First-principles data

r2SCAN+rVV10 predicts that Hf4SbAs2P in P-6m2 has a theoretical electronic band gap of 0.0 eV.

MACE-MPA-0 (machine-learned potential) gives a neutral Fe-on-Ni antisite in FePtNi2 in P4/mmm (32-atom cell, from the pure elements) a formation energy of 0.1 eV.

r2SCAN predicts that Ga-site Ru (RuGa) (site 1 of 2) in ordered In0.5Ga0.5P in P1 (1 in every 8 substituted) has a net spin magnetisation per cell of 0.994 μ_B and a highest spin magnetic moment among all atomic sites of 0.446 μ_B.

PBEsol predicts that Zn substituting for Pd (4-fold site) in La2Pd3IrSn4 in C222 (1 in 9) has a substitutional energy of 0.9 eV.